* intralayer Te interstitial in free-standing monolayer GaTe: dielectric-dependent range-separated hybrid r2SCAN (remark: the same atoms are lower as another defect; one charge is never the lowest in HSE06 (negative U); such values missed their lab check) trap level Et − Ev (−/0) 2.67 eV, trap depth Ec − Et (−/0) 0.17 eV, (0/-1) transition level referenced to vacuum -3.42 eV, trap level Et − Ev (2−/−) 2.47 eV, trap depth Ec − Et (2−/−) 0.36 eV, (-1/-2) transition level referenced to vacuum -3.62 eV
* bare Cu(111) following iodine adsorption, 1.5 × 10¹⁴ cm⁻² I added, cell area 0.66 nm²: RPBE//r2SCAN+rVV10 (remark: r2SCAN+rVV10 missed its lab check on level shifts) work function Φ 4.51 eV, Φ(modified) − Φ(unmodified) -0.15 eV
* InP (F-43m) with Mg on 1.56% of the In sites (3.1×10²⁰ cm⁻³), periodic array of neutral dopants, at the undoped r2SCAN+rVV10 lattice, no spin-orbit coupling: LAK on r2SCAN geometries (remark: not checked against measurements) Fermi level position below the valence band maximum 0.102 eV, conduction band edge energy measured from the Fermi level 1.715 eV
* diamond-cubic germanium, substitutional In (In_Ge), Δμi = 0 for all elements, relative to the elemental phases: rev-vdW-DF2 with HSE06 band edges (remark: an unsure finite-size correction; not checked against measurements) formation energy with the Fermi level at midgap 0.75 eV, favoured charge state with the Fermi energy at the middle of the band gap -1 e
* gas-phase bond fission of HfOCl yielding HfCl + O: r2SCAN-D4//ωB97X-D3(BJ) (remark: not checked against measurements) ΔE_diss(0 K) 7.89 eV
* 7-layer stack of H-MoTe2 in AbA BcB CaC AbA BcB CaC AbA stacking, stacking sequence read from the bottom up, capital letters denote anions: r2SCAN+rVV10 (remark: not checked against measurements) zone-center VBM energy with the top-side vacuum level set to zero -5.062 eV, projected weight of the highest-energy valence band state on layer 1 from the bottom 0.00 %, projected weight of the highest-energy valence band state on layer 2 from the bottom 0.00 %, projected weight of the highest-energy valence band state on layer 3 from the bottom 0.00 %, projected weight of the highest-energy valence band state on layer 4 from the bottom 3 %, projected weight of the highest-energy valence band state on layer 5 from the bottom 22 %
* the reaction Al(CH3CH(CH2)CH3)2Br* → Al(CH3CH(CH2)CH3)2* + Br* on Al-terminated Al3Ti(110): harmonic transition-state theory on optB88-vdW//rev-vdW-DF2 (remark: the same calculation in rev-vdW-DF2 missed its lab check on barriers) log10(k1/s⁻¹), forward step, T = 200 °C 11.9, log10(k1/s⁻¹), forward step, T = 300 °C 12.0, log10(k1/s⁻¹), forward step, T = 400 °C 12.0, log10 of the reverse reaction rate per site in s⁻¹ at unit coverages and 300 °C 10.0, log10 of the reaction probability per gas-surface collision at 300 °C 0.0
* the gas-phase oxidative addition CoCp(CO) + H2O → CoHCp(OH)(CO): r2SCAN-D4//ωB97X-D3(BJ) (remark: the same calculation in ωB97M-V missed its lab check on activation energies) ΔH‡(298 K) relative to separated reactants on the triplet surface 109.5 kJ/mol
* a-SiO2 with a surface OH coverage of 4.1 per nm², MoCl5 adsorbed on a full inhibitor layer of HCOOH (bound by HCOOH + OH* → CHO2* + H2O; 4.1 per nm²), supercell area of 1.45 nm²: rev-vdW-DF2//r2SCAN+rVV10 (remark: not checked against measurements; one patch of a glass that a learned potential made; the slab has a lower form) adsorption energy for molecular (undissociated) adsorption, negative if favourable -0.81 eV
* a-InGaZnO4 obtained at a quenching rate of 270 K ps⁻¹, O atom (bonded to 2 Ga and 1 Zn; 3.22 Å from the defect) at an O vacancy (charge 0; the missing O was bonded to 1 In and 2 Zn; nearest metals Zn at 1.7 Å, Zn at 1.7 Å, In at 2.5 Å, Ga at 3.6 Å and Zn at 3.6 Å): r2SCAN (remark: such values missed their lab check; a learned potential made the glass) electric quadrupole coupling constant C_Q of the O-17 nucleus 5.00 MHz, quadrupole asymmetry parameter η 0.33
* a free-standing (111) film of 5 cation layers cut from polar orthorhombic (Pca21) HfO2, polar axis c, with 3 NH3 taken up on each face per 45 Å² cell: r2SCAN+rVV10 (remark: not checked against measurements) interlayer spacing between cation layers 1 and 2 (numbered from the positively polarized surface) 2.875 Å, interlayer spacing between cation layers 2 and 3 (numbered from the positively polarized surface) 2.967 Å, interlayer spacing between cation layers 3 and 4 (numbered from the positively polarized surface) 2.958 Å, interlayer spacing between cation layers 4 and 5 (numbered from the positively polarized surface) 2.937 Å
* B19 MgCd, cell setting with b < a < c: RPBE + Boltzmann transport with electron-phonon scattering (remark: the same calculation in r2SCAN missed its lab check; may not be converged) ρph along the a axis at 295 K 6.61 micro-ohm cm, ρph along the b axis at 295 K 6.06 micro-ohm cm, phonon-limited electrical resistivity along c at 295 K 8.42 micro-ohm cm, phonon-limited electrical resistivity at 295 K from the direction-averaged conductivity 6.90 micro-ohm cm, electron mean free path at 295 K, ρλ/ρph 16.3 nm
* the second transition state in the aqueous cleavage of the Zn-O bond of Zn(OH)(H2O)2-OZn(OH)(H2O)2 (a cluster model of an oxide of In, Ga, Zn or Sn, such as IGZO or ITO) by NH2OH (by its O), 3 further explicit waters, etchant at 1 mol/L, a path on which the metal first binds the new group; at this point: Zn-O breaks: B3LYP-D4/C-PCM Zn–O distance to the leaving group 2.589 Å, abs(ν_imag) 109 1/cm
* elementary step SiHN(C(CH3)(NCH3))(CH3)* → SiH* + Me-amd* on the silicon-terminated (111) surface of NiSi2, Me-amd: N,N'-dimethylacetamidinate: harmonic transition-state theory on optB88-vdW//rev-vdW-DF2 (remark: the same calculation in rev-vdW-DF2 missed its lab check on barriers; the barrier may be too low, as DFT didn't follow the whole path) log10(k1/s⁻¹), forward step, T = 200 °C 7.3, log10(k1/s⁻¹), forward step, T = 300 °C 8.5, log10(k1/s⁻¹), forward step, T = 400 °C 9.3, log10 of the reverse reaction rate per site in s⁻¹ at unit coverages and 300 °C 7.9
* polar orthorhombic (Pca21) HfO2 with La on 3.12% of the cation sites and F on 1.56% of the anion sites, stress-free, one quasi-random Hf31LaO63F cell, single domain, axis 1 the long one and 3 along the polarization as counted from fluorite: LDA (remark: not checked against measurements) e33 piezoelectric coefficient -1.51 C/m², e31 piezoelectric coefficient -1.26 C/m², e32 piezoelectric coefficient -1.31 C/m², e15 piezoelectric coefficient -0.14 C/m², e24 piezoelectric coefficient 0.70 C/m²
* Al2O3 film on the In0.5Ga0.5As(110) substrate, Al atom (bonded to 3 O at 1.70 to 1.86 Å and 1 As at 2.45 Å; 1.3 Å into the amorphous Al2O3 from the interface) in a stack: HSE06 ΔSCF (remark: atoms' shifts narrowly missed their lab check; one small model of the interface; the alloy is an ordered stand-in; the frozen core made Al's shifts 12% off in test molecules) Al 2p binding energy shift relative to the average inside the amorphous Al2O3 -1.45 eV
* aqueous oxidation of the Si-H bond of Si(SiH3)(PH2)(OH)-H (a cluster model of silicon with phosphorus) by HO2⁻, 3 extra explicit H2O, [etchant] = 1 M, multistep oxidation pathway: r2SCAN-D4/SMD//B3LYP-D4 (remark: this method missed its lab check) ΔGRC relative to isolated reactants (T = 25 °C) -15.5 kJ/mol, Gibbs free energy change at 25 °C from the separated reactants to transition state 1 (Si-O bond-forming step) 13.3 kJ/mol, Gibbs free energy change for forming the intermediate adduct from the separated reactants at 25 °C -10.2 kJ/mol, relative Gibbs energy of TS2 at 25 °C (forming H-O, breaking Si-H and O-O, transferring H, separated reactants = 0) 3.8 kJ/mol, free energy of the product complex with respect to the isolated reactants at 25 °C -456.1 kJ/mol
* amorphous indium gallium zinc oxide with an atomic ratio of In:Ga:Zn = 1:2:1, O atom (bonded to 3 Ga; 2.36 Å from the defect) at an O vacancy holding two H (charge +2; as one H on metal and a hydroxyl; the missing O was bonded to 2 In, 1 Ga and 1 Zn; nearest metals Zn at 2.0 Å, Ga at 2.1 Å, In at 2.5 Å, In at 2.9 Å and Ga at 3.2 Å): LAK on r2SCAN geometries (remark: such values missed their lab check; a learned potential made the glass) electric quadrupole coupling constant C_Q of the O-17 nucleus 5.14 MHz
* gas-phase dissociative ionization e⁻ + MoCl4(OtBu) → MoCl3(OtBu) + Cl⁺ + 2 e⁻: ωB97M-V//ωB97X-D3(BJ) (remark: not checked against measurements) thermochemical onset at 0 K 15.29 eV
* Si(100)-2×1 fully covered by H-Si-Si-H dimers, one impact of a neutral 50 eV Ar atom, incident along the normal, on a line that passes 1.92 Å from Si 1.2 Å below the top and 0.14 Å from Si 2.5 Å below the top, slab at 0 K: r2SCAN molecular dynamics (remark: not checked against measurements; the slab is thin for this impact; one trajectory, not a mean) kinetic energy of the Si ejected from the back 23.39 eV, exit angle of the Si ejected from the back (from the normal) 10 degrees
* amorphous indium gallium zinc oxide with an atomic ratio of In:Ga:Zn = 2:2:1, O atom (bonded to 2 In and 1 Ga; 3.39 Å from the defect) at interstitial H (charge -1; as a hydroxyl; nearest metals Zn at 2.4 Å, Ga at 2.5 Å, In at 2.5 Å, In at 3.0 Å and Ga at 3.2 Å): r2SCAN (remark: not checked against measurements; a learned potential made the glass; it may ionize in a larger cell; metals trap two of the electrons, and in HSE06 such forms are almost never as stable as charge +1; without the cell's charged background, about 0.2 eV higher per unit of positive charge; with the core hole its sign may differ) initial-state O 1s core-level shift (CLS) from the mean O binding energy in the defect-free film -0.33 eV, initial-state O 1s core-level shift (CLS) from the same atom's binding energy in the pristine structure -0.10 eV
* aqueous-phase reaction of the OH⁻ anion with the cyclic silicon nitride cluster Si(NH2)2NH(SiH2NH) that breaks the Si–N bond of Si(NH2)2-NH, 3 extra explicit H2O, [etchant] = 1 M, associative pathway: LC-ωPBE-D3(BJ)/SMD//B3LYP-D4 (remark: this method missed its lab check) ΔGRC relative to isolated reactants (T = 25 °C) 33.6 kJ/mol, Gibbs energy of activation for TS1 measured from the separated reactants (Si-O formation and H transfer, 25 °C) 61.1 kJ/mol, Gibbs free energy change for forming the intermediate adduct from the separated reactants at 25 °C 13.2 kJ/mol, G(TS2) − G(separated reactants) for Si–N bond breaking with H transfer at 25 °C 18.4 kJ/mol, free energy of the product complex with respect to the isolated reactants at 25 °C -79.5 kJ/mol
* the gas-phase dissociative ionization e⁻ + SiMe3(OEt) → SiMe2(OEt) + CH3⁺ + 2 e⁻: PBE0-D3(BJ)//ωB97X-D3(BJ) (remark: not checked against measurements) thermochemical onset at 0 K 13.82 eV
* gas-phase dissociative ionization e⁻ + Ga(OMe)2 → Ga(OMe)⁺ + OCH3 + 2 e⁻: B2GP-PLYP-D3(BJ)//ωB97X-D3(BJ) (remark: not checked against measurements) thermochemical onset at 0 K 10.64 eV
* O segregated to the Σ11 (113)[1-10] symmetric tilt GB in face-centred cubic Rh, interstitial impurity, 8.35 impurity atoms per nm²: PBEsol + Landauer transport (remark: the same calculation in r2SCAN missed its lab check on pure metals' clean boundaries) RA_doped − RA_clean 0.268 fΩ m², area-normalized resistance 0.470 fΩ m², average reflection probability R 52.4 %, Landauer–Büttiker conductance per unit area 1.115 ×10¹⁵ S/m²
* wurtzite aluminium nitride, Co at an interstitial site (Co_i), in the lowest-energy configuration along its migration path: HSE06 (remark: not checked against measurements) relaxation volume for q = +1, EF at the VBM 8.2 Å³, charge-state +1 relaxation volume, Fermi level pinned to the conduction band edge 15.2 Å³
* otherwise Cl-passivated Si(001)-2×1 surface, reaction H* + H* → H2(g) (recombinative desorption) at the two atoms of one dimer (Ge-H and Ge-H), surface supercell of 2.36 nm²: r2SCAN+rVV10 ZPE correction to Ea -0.12 eV, zero-point vibrational energy (ZPVE) correction to the reaction energy for forming the separated products -0.14 eV
* S-site Hf in free-standing 2H-WS2 single layer: dielectric-dependent range-separated hybrid r2SCAN (remark: such values missed their lab check) trap level Et − Ev (0/+) 0.65 eV, trap depth Ec − Et (0/+) 2.28 eV, (+1/0) transition level referenced to vacuum -5.78 eV, trap level Et − Ev (−/0) 3.02 eV, trap depth Ec − Et (−/0) -0.09 eV, (0/-1) transition level referenced to vacuum -3.42 eV
* gas-phase DEA pathway of IrBr(CO) with IrBr⁻ as the ionic fragment and CO as the neutral fragment: CCSD(T)//ωB97X-D3(BJ) (remark: not checked against measurements; a ground state's spin is unsure) thermochemical onset at 0 K 0.42 eV
* initially bare amorphous Al2O3, after replacing 7.2 O per nm² by 2 F each, 1.11 nm² cell: r2SCAN+rVV10 (remark: a rebuilt layer, which a real surface needn't reach; from a provisional projection; one patch of a glass that a learned potential made; the slab may be too thin) mean F-Al ICOHP for added F bonded to 2 Al -5.11 eV, mean F-Al bond order (ICOBI) for added F bonded to 2 Al 0.37
* the gas-phase dissociation SiMe2(NHSiMe3) → SiMe(NHSiMe3) + CH3: ωB97M-V//ωB97X-D3(BJ) (remark: not checked against measurements) ΔE_diss(0 K) 2.03 eV
* reaction in which H2O2 keeps its own O–O bond while splitting the Ti–O bond of Ti(OH)3–OSi(OH)3 (a cluster model of titanium silicate) in water, plus 3 explicit H2O, etchant conc. 1 M, route beginning with attachment of the incoming group to the metal: PBE0-D3(BJ)/SMD//B3LYP-D4 (remark: this method missed its lab check; the change with temperature is unreliable; a lower path may exist; the metal has fewer neighbors than in many solids, so may react far more easily than its film; the metal may hold too few waters; ωB97M-V's barriers on metals are below measured ones; forms with a further bridge, which can be much lower, were left out) log10 of the pseudo-first-order Eyring rate constant per bond in s⁻¹ at 80 °C and 1 mol/L etchant 4.1